Computed values

r2SCAN+D3(BJ)-ATM+SOC run on Cs2HgF5 in P4/mmm, Zn substituting for Hg, 1 in 4 finished: density of states within about 0.4 eV of the Fermi level = 0.440 states/eV per atom
HSE06 hybrid DFT run on Ga₄As₃Sb in I4̄2m finished: calculated widest gap near the Fermi level = 1.016 eV, calculated gap between filled and empty levels = 1.016 eV; vs measured: GaAs0.75Sb0.25 (alloy, F-43m): band gap 1.08 eV (film, 300 K, photoemission)
HISS run on Bi₈Pd₃Pt in R3̄, (0001) face, film 7.8 angstroms in thickness (remark: doubtful: it includes the strain energy of another functional's geometry) finished: surface energy = 0.68 J/m2
GGA-PBEsol run on In₃Pd₂Mg₂ in C2/m, (100) face, film 9.1 angstroms in thickness finished: density of states within about 0.2 eV of the Fermi level = 0.411 states/eV per atom